With HSE06+D3(BJ), we obtain for V_O near the a-HfO2/1L-WS2 interface (interface 2, depth 4.3 Å into a-HfO2, 4 hafnium neighbors) (remark: one site in one model; one charge is only metastable; includes a wider rearrangement of the stack; not converged with the cell's size; a lower structure may be missing; this method missed its lab check) a CTL (+2/+1) referenced to the VBM of single-layer WS2 of 3.01 eV, a trap depth ε(+2/+1) below the monolayer WS2 CBM of -0.94 eV, a (+2/+1) charge transition level above the a-HfO2 VBM of 4.33 eV, an energy from the +2/+1 transition level up to the amorphous HfO2 CBM of 1.23 eV, a CTL (+2/0) referenced to the VBM of single-layer WS2 of 2.79 eV and a trap depth ε(+2/0) below the monolayer WS2 CBM of -0.72 eV.